Formula	System	Method	Remark	Result
rock-salt lithium chloride	neutral Cl vacancy, net charge 0, unpaired electrons: 1	RPA+ on HSE06's orbitals	this method missed its lab check	formation energy E_f for μ = ½E(isolated Cl₂) 5.18 eV
rock-salt rubidium iodide	Schottky defect	RPA+ on HSE06's orbitals	-	E_form for widely separated, fully ionized defects 2.16 eV
potassium chloride (KCl)	Schottky defect	RPA+ on r2SCAN's orbitals	-	E_form for widely separated, fully ionized defects 2.47 eV